a free-standing (010) film of 2 cation layers cut from polar orthorhombic (Pca21) HfO2 (polar axis c, bare) was studied in HSE06 on r²SCAN+rVV10 geometries (remark: not checked against measurements), where its surface energy γ (mean of both faces) equals 1.79 J/m2, its E_rel (reference: bulk monoclinic P21/c) equals 1545.4 meV per cation, its parent-crystal ΔE vs. bulk monoclinic (P21/c) equals 72.4 meV per cation and its absolute value of the vacuum-level discontinuity across the film equals 0.01 eV.
a free-standing (-111) film of 8 cation layers cut from monoclinic (P21/c) Hf0.5Zr0.5O2 (Hf and Zr in alternate planes, with 4 H2O taken up on each face per 44 Å² cell) was studied in r²SCAN on r²SCAN+rVV10 geometries (remark: the same calculation in r2SCAN+rVV10 missed its lab check), where its surface energy γ (mean of both faces, relative to the crystal and free H2O at 0 K) equals -0.43 J/m2 and its reaction energy per H2O taken up by the bare film (negative if exothermic) equals -1.112 eV.
Within r²SCAN on r²SCAN+rVV10 geometries, a freestanding (010)-oriented ZrO2 thin film 6 cation layers thick, cut from the ferroelectric orthorhombic Pca2_1 phase (polar axis along c, 1 O replaced by NH on each surface per 27 Å² cell) (remark: not checked against measurements) is found to have a surface energy γ (mean of both faces, relative to the crystal and free NH3 and H2O at 0 K) of 2.59 J/m2, an energy above the monoclinic bulk (space group P21/c), with NH3 and H2O referenced to the free molecules at 0 K of 773.1 meV per cation, a parent-crystal ΔE vs. bulk monoclinic (P21/c) of 50.0 meV per cation and an energy per O-to-NH exchange on the clean film by reaction with NH3 and loss of H2O (products minus reactants) of 1.222 eV.
Within rev-vdW-DF2, VSi2(10-11) surface (P6222, No. 180) (outer planes as cut: VSi/Si/Si2/Si at depths of 0.0/0.5/1.1/1.7 Å) (remark: not checked against measurements) is found to have a surface energy γ (at mid-range chemical potentials) of 2.42 J/m2, a surface energy γ (Si-poor limit) of 2.49 J/m2 and a surface energy γ (Si-rich limit) of 2.35 J/m2.
a free-standing (01-11) film of 6 cation layers cut from hexagonal (P-3m1) La2O3 (2×1 slab supercell, top and bottom each binding 1 H2O per 55 Å² cell, (hkl) in the 3.9 × 3.9 × 6.1 Å setting) was studied in LDA on r²SCAN+rVV10 geometries (remark: the same calculation in r2SCAN+rVV10 missed its lab check), where its surface energy γ (mean of both faces, relative to the crystal and free H2O at 0 K) equals 0.30 J/m2 and its reaction energy per H2O taken up by the bare film (negative if exothermic) equals -1.912 eV.
Within GGA-PBEsol, Al(331) surface (Fm-3m, No. 225) (unreconstructed (111) vicinal) (remark: not checked against measurements) is found to have a surface energy γ of 1.13 J/m2. In experiments on Al (Fm-3m), the mean surface energy is 1.14 J/m² (in ultra high vacuum or helium).
The (30-31) surface of Ru (P63/mmc) (unreconstructed, terrace ending in a close pair of planes, vicinal to (10-10), second lowest-energy edge termination in PBEsol, whose least coordinated atom is Ru with 6 neighbours) was studied in LDA on rescaled PBEsol geometries (remark: not checked against measurements), where its surface energy γ equals 3.89 J/m2.
Within PBEsol on r²SCAN+rVV10 geometries, a free-standing (11-20) film of 5 cation layers cut from wurtzite (P63mc) AlN (bare) (remark: not checked against measurements) is found to have a surface energy γ (mean of both faces) of 2.45 J/m2, an energy relative to bulk wurtzite (P63mc) of 816.4 meV per cation and an absolute value of the vacuum-level discontinuity across the film of 0.00 eV.
CoSi2(331) surface (Fm-3m, No. 225) (outer planes as cut: Si/Si/Co/Si at depths of 0.0/0.6/0.9/1.2 Å) was studied in rev-vdW-DF2 (remark: not checked against measurements), where its surface energy γ (at mid-range chemical potentials) equals 2.03 J/m2, its surface energy γ (Si-poor limit) equals 2.07 J/m2 and its surface energy γ (Si-rich limit) equals 1.98 J/m2.
Within one-shot HSE06 on r²SCAN+rVV10 orbitals and geometries, a free-standing (100) film of 6 cation layers cut from β (C2/m) Ga2O3 (indexed on a 12.2 × 3.0 × 5.8 Å cell, 2×1 cell, with 1 × (O replaced by 2 Cl) on each face per 35 Å² cell) (remark: not checked against measurements) is found to have a surface energy γ (mean of both faces, relative to the crystal and free HCl and H2O at 0 K) of 0.36 J/m2, an energy relative to the bulk β (C2/m) phase and free HCl and H2O at 0 K of 65.9 meV per cation, a reaction energy ΔEr of the pristine film with HCl, releasing H2O, per O replaced by 2 Cl (negative if favourable) of -0.396 eV and a change in ionization potential relative to the bare film (from the bulk VBM, averaged over both surfaces) of 1.86 eV.
Rh2Si(111) surface (Pnma, No. 62) (outer planes as cut: Rh/Si/Si/Rh at depths of 0.0/0.1/0.3/0.9 Å, axes: 5.5 × 3.9 × 7.4 Å) was studied in rev-vdW-DF2 (remark: not checked against measurements), where its surface energy γ equals 2.38 J/m2.
a free-standing (110) film of 12 cation layers cut from anatase (I41/amd) TiO2 (bare) was studied in r²SCAN on r²SCAN+rVV10 geometries (remark: not checked against measurements), where its surface energy γ (mean of both faces) equals 1.33 J/m2 and its absolute value of the vacuum-level discontinuity across the film equals 0.01 eV.
Within r²SCAN+rVV10//rev-vdW-DF2, Ni2Si(001) surface (Pnma, No. 62) (outer planes as cut: Ni/Si/Ni/Ni at depths of 0.0/0.6/1.0/1.9 Å, axes: 5.0 × 3.7 × 7.0 Å) (remark: not checked against measurements) is found to have a surface energy γ of 2.55 J/m2.
Rh(401) surface (Fm-3m, No. 225) (unreconstructed (100) vicinal) was studied in GGA-PBEsol (remark: not checked against measurements), where its surface energy γ equals 3.02 J/m2.
The (2 2 -1) surface of RuAl (Pm-3m) (unreconstructed, vicinal to (110), second lowest-energy edge termination in PBEsol at midway chemical potentials, whose least coordinated atom is Ru with 7 neighbours, with 0.5 fewer Al atoms per period than the crystal and its terraces would have) was studied in r²SCAN+rVV10 on rescaled PBEsol geometries (remark: not checked against measurements; run without spin, though a magnetic state lies lower), where its surface energy γ (chemical potentials midway between the pure elements' limits) equals 3.58 J/m2.